Computed values

CoMo<sub>4</sub>Nb<sub>5</sub>(110) (P4/mmm), 4.5 Å film | hybrid DFT (HSE06) | calculated band gap: 0.00 eV
V<sub>2</sub>Zn<sub>2</sub>MgO<sub>8</sub> (C2/m) | hybrid DFT (HSE06) | mean Mg–neighbor distance (6 nearest neighbors): 2.104 angstrom | mean Zn–neighbor distance (6 nearest neighbors): 2.119 angstrom
ZrCu<sub>2</sub>Na<sub>2</sub>S<sub>4</sub>(010) (C2/m), 5.5 Å film | hybrid DFT (HSE06) | calculated minimum direct band gap: 1.512 eV
InGa7Sb8 (Cm) | mBEEF | calculated occupied-unoccupied gap: 0.000 eV
IrNb<sub>8</sub>(110) (I4/mmm), 13.7 Å film | DFT (PBEsol) | surface formation energy: 2.64 J/m^2
Al<sub>3</sub>ZnY<sub>4</sub> (P4/mmm) | DFT (r2SCAN) | DOS near E<sub>F</sub> (about ±0.2 eV): 0.423 states/eV per atom
Zr<sub>6</sub>NO<sub>2</sub> (Pnnm) | hybrid DFT (HSE06) (remark: doubtful: it includes the strain energy of another functional's geometry) | formation enthalpy: -1.70 eV/atom
ZrCoCu2 (Fmmm) | BEEF-vdW | mean atomic volume: 14.1 Å3/atom
Rh<sub>8</sub>W, (110)-cut slab, about 11 Å thick ({100} on the underlying cubic axes) | DFT (PBEsol) | DOS near E<sub>F</sub> (about ±0.2 eV): 1.206 states/eV per atom
LiP (lithium monophosphide) (P2<sub>1</sub>/c), sodium replacing lithium (9-fold site), 1 in 32 | DFT (r2SCAN) | a-axis length: 5.608 angstrom | unit-cell parameter b: 4.970 angstrom | length of lattice vector c: 10.28 angstrom | mean dopant-site bond length (CN = 9): 2.868 angstrom | volumetric strain based on volume per atom: 1.093 %
AsSeCl (C2/m), sheet, 1 layer | HSE12 | calculated minimum direct band gap: 2.140 eV | m<sub>h</sub>* (harmonic average over directions): 0.735 m_e
1T-zirconium(IV) telluride (P-3m1) | HISS+SOC (remark: doubtful) | DOS near E<sub>F</sub> (about ±0.4 eV): 0.144 states/eV per atom
La2Pd6Al (P-3m1), (10-10) surface, 14.9 Å film | HSE12s | WF: 3.15 eV
MgB2F8 (C2/m) | rVV10 | calculated band gap: 7.84 eV
Al<sub>2</sub>Pt<sub>3</sub>Sc(10-10) (P6<sub>3</sub>/mmc), 7.4 Å film | DFT (LDA) | DOS near E<sub>F</sub> (about ±0.2 eV): 0.689 states/eV per atom
Sn<sub>2</sub>Pb<sub>3</sub>Se<sub>2</sub>Te<sub>3</sub>(11-20) (R3m), 8.8 Å film | PET-OMat-S (machine-learned potential) | surface formation energy: 0.19 J/m^2
Ga<sub>3</sub>InCu(010) (P2<sub>1</sub>/m), 7.8 Å film | DFT (PBEsol) | surface formation energy: 0.78 J/m^2
AlAg<sub>6</sub>(101) (I4/mmm), 8.7 Å film | DFT (PBEsol) | surface formation energy: 1.19 J/m^2
BeHgS2 (P-4m2), B substituting for Be, 1 in 8 | DFT (r2SCAN) | a-axis length: 3.652 angstrom | length of lattice vector c: 5.822 angstrom | mean dopant-site bond length (CN = 4): 1.970 angstrom | volumetric strain based on volume per atom: -0.381 %
In<sub>3</sub>AsSb<sub>2</sub>(100) (C2/m), 9.1 Å film | hybrid DFT (HSE06) | WF: 4.37 eV
Co<sub>6</sub>BSn<sub>2</sub>(111) (Fm-3m), 8.6 Å film | DFT (r2SCAN) | calculated band gap: 0.00 eV
Pt<sub>2</sub>YBaP<sub>2</sub>(11-20) (P-3m1), 10.3 Å film | WC (remark: doubtful: it includes the strain energy of another functional's geometry) | surface formation energy: 1.33 J/m^2
CsCdBiBr6 (P312) | SCAN+rVV10 | calculated largest E<sub>g</sub> near the Fermi energy: 3.791 eV | calculated occupied-unoccupied gap: 3.791 eV
V<sub>2</sub>MgO<sub>4</sub> (I4<sub>1</sub>/amd), tantalum replacing magnesium, 1 in 4 | DFT (r2SCAN) (remark: not the ground state) | spin polarization near E<sub>F</sub>: 96.92 % | total magnetic moment per cell: 19 Bohr magnetons | largest atomic spin magnetic moment: 1.994 Bohr magnetons
TiNb<sub>3</sub>Hf<sub>2</sub>C<sub>6</sub>(100) (C2/m), 9.5 Å film | DFT (r2SCAN) | mean nearest-neighbour distance: 2.161 angstrom | film thickness (nucleus to nucleus): 7.853 angstrom | shortest interatomic contact: 2.093 angstrom
Sr3Zn3Ga (P-1), (010) surface, 11.1 Å film | DFT (PBEsol) | DOS near E<sub>F</sub> (about ±0.2 eV): 0.715 states/eV per atom
L12-ordered Pt<sub>3</sub>Cr, iridium replacing platinum, 1 in 24 | PBEsol+DMFT | long-time d-shell moment in the paramagnet (maximum over sites): 3.515 Bohr magnetons | largest instantaneous d-electron local moment: 3.762 Bohr magnetons
ZnC<sub>4</sub>H<sub>2</sub>O<sub>4</sub> (C2/c), phosphorus replacing carbon (next to 1 H), 1 in 16 | hybrid DFT (HSE06) (remark: doubtful) | calculated largest E<sub>g</sub> near the Fermi energy: 2.157 eV
TaCu<sub>2</sub>LiSe<sub>3</sub>S (Cm) | DFT (PBEsol) | formation enthalpy: -0.69 eV/atom
Nb<sub>2</sub>TaHf<sub>3</sub>C<sub>6</sub>(010) (C2/m), 14.4 Å film | HSE12s | DOS near E<sub>F</sub> (about ±0.2 eV): 0.227 states/eV per atom
Ta7Fe6 (R-3m), (10-11) surface, 4.2 Å film | DFT (r2SCAN) (remark: doubtful) | surface formation energy: 2.99 J/m^2
Ta<sub>3</sub>CN<sub>2</sub> (P-6m2), sulfur replacing nitrogen (site 1 of 2), 1 in 16 | DFT (r2SCAN) | ΔE<sub>sub</sub>: 1.63 eV